Q: What does DFT (PBEsol) give for ScInN2 (P4/mmm) (-1% uniaxial strain along [110])?
A: The E(ε) − E(0) is 1.067 meV atom⁻¹ and the uniaxial stress σ (positive in tension) is -2.846 GPa.

Task: estimate the SevenNet-l3i5+D3(BJ) (machine-learned potential) result for trigonal Ga$_4$TeSe$_2$S (P3m1) (-0.5% strain applied along the [11$\bar{2}$0] axis).
Answer: E(ε) − E(0) 0.098 meV atom⁻¹ and uniaxial stress σ (positive in tension) -0.245 GPa